* HgZnS₂ (space group P-4m2), 300 K: r2SCAN meta-GGA median vg (heat carriers, highest-κ direction) 1.7 km/s, median lifetime of heat-carrying phonons along the direction of highest thermal conductivity 4.7 ps
* KYCu2O4 (space group P4/mmm), at 600 K: r2SCAN meta-GGA median velocity of phonons carrying heat along the worst-conducting direction 1.6 km/s, median relaxation time of heat-carrying phonons along the lowest-κ direction 3.4 ps
* Rb₂TiTeO₆ (space group R3), 300 K: r2SCAN meta-GGA median velocity of phonons carrying heat along the worst-conducting direction 1.6 km/s, median relaxation time of heat-carrying phonons along the lowest-κ direction 8.9 ps
* LiGaW₂O₈ (space group P2/c), 300 K: r2SCAN meta-GGA median vg (heat carriers, highest-κ direction) 2.0 km/s, median lifetime of heat-carrying phonons along the direction of highest thermal conductivity 6.1 ps
* GaSnON (space group Pca21), at 300 K: r2SCAN+rVV10 median vg (heat carriers, highest-κ direction) 2.5 km/s, median lifetime of heat-carrying phonons along the direction of highest thermal conductivity 84 ps
* GeS (space group P63mc), at 600 K: r2SCAN+rVV10 median velocity of phonons carrying heat along the worst-conducting direction 1.4 km/s, median relaxation time of heat-carrying phonons along the lowest-κ direction 1.4 ps
* Cr₂Se₃S (space group P3m1), 300 K: r2SCAN+rVV10 median velocity of phonons carrying heat along the worst-conducting direction 1.5 km/s, median relaxation time of heat-carrying phonons along the lowest-κ direction 74 ps
* La2MnCuAs2O2 (space group P-4m2), at 300 K: r2SCAN meta-GGA median vg (heat carriers, highest-κ direction) 1.8 km/s, median lifetime of heat-carrying phonons along the direction of highest thermal conductivity 10 ps
* K2MgH4 (space group I4/mmm), at 300 K: r2SCAN meta-GGA median velocity of phonons carrying heat along the worst-conducting direction 2.1 km/s, median relaxation time of heat-carrying phonons along the lowest-κ direction 34 ps
* CsHoZnSe₃ (space group Cmcm), 600 K: r2SCAN+rVV10 median vg (heat carriers, highest-κ direction) 1.3 km/s, median lifetime of heat-carrying phonons along the direction of highest thermal conductivity 4.4 ps
* Lu₂CAt₂ (space group P-3m1), 600 K: r2SCAN+rVV10 median vg (heat carriers, highest-κ direction) 1.5 km/s, median lifetime of heat-carrying phonons along the direction of highest thermal conductivity 5.0 ps
* CuPtPS2 (space group Cmc21), at 300 K: r2SCAN meta-GGA median velocity of phonons carrying heat along the worst-conducting direction 2.0 km/s, median relaxation time of heat-carrying phonons along the lowest-κ direction 60 ps
* Nb₂Pd₃Se₈ (space group Pbam), 600 K: r2SCAN meta-GGA median vg (heat carriers, highest-κ direction) 2.0 km/s, median lifetime of heat-carrying phonons along the direction of highest thermal conductivity 14 ps
* Gd₂GeI₂ (space group P-3m1), 600 K: r2SCAN+rVV10 median velocity of phonons carrying heat along the worst-conducting direction 0.99 km/s, median relaxation time of heat-carrying phonons along the lowest-κ direction 37 ps
* Mn₃PtO₈ (space group R-3m), 600 K: r2SCAN+U+rVV10 median velocity of phonons carrying heat along the worst-conducting direction 1.5 km/s, median relaxation time of heat-carrying phonons along the lowest-κ direction 21 ps
* Dy₂CuB₈O₁₆ (space group P2₁/c), 600 K: r2SCAN meta-GGA median velocity of phonons carrying heat along the worst-conducting direction 2.4 km/s, median relaxation time of heat-carrying phonons along the lowest-κ direction 2.8 ps
* Ge2Te3 (space group P-31m), at 300 K: r2SCAN+rVV10 median vg (heat carriers, highest-κ direction) 1.3 km/s, median lifetime of heat-carrying phonons along the direction of highest thermal conductivity 15 ps
* W₃MoTe₂Se₆ (space group P-6m2), 300 K: r2SCAN+rVV10 median velocity of phonons carrying heat along the worst-conducting direction 1.3 km/s, median relaxation time of heat-carrying phonons along the lowest-κ direction 160 ps
* brannerite-type magnesium metavanadate, 600 K: r2SCAN+rVV10 median vg (heat carriers, highest-κ direction) 3.0 km/s, median lifetime of heat-carrying phonons along the direction of highest thermal conductivity 0.89 ps
* AcBrClF (space group R3m), 300 K: r2SCAN+rVV10 median velocity of phonons carrying heat along the worst-conducting direction 0.91 km/s, median relaxation time of heat-carrying phonons along the lowest-κ direction 24 ps
* SrMnIrO₆ (space group P312), 300 K: r2SCAN+U median vg (heat carriers, highest-κ direction) 2.1 km/s, median lifetime of heat-carrying phonons along the direction of highest thermal conductivity 11 ps
* BaNi₂(PO₄)₂ (space group R-3), 600 K: r2SCAN+U median velocity of phonons carrying heat along the worst-conducting direction 2.0 km/s, median relaxation time of heat-carrying phonons along the lowest-κ direction 6.0 ps
* petedunnite (CaZnSi₂O₆), 600 K: r2SCAN meta-GGA median velocity of phonons carrying heat along the worst-conducting direction 2.7 km/s, median relaxation time of heat-carrying phonons along the lowest-κ direction 2.7 ps
* caesium tetrafluoroaluminate (space group P-62m), 300 K: r2SCAN meta-GGA median velocity of phonons carrying heat along the worst-conducting direction 1.7 km/s, median relaxation time of heat-carrying phonons along the lowest-κ direction 8.4 ps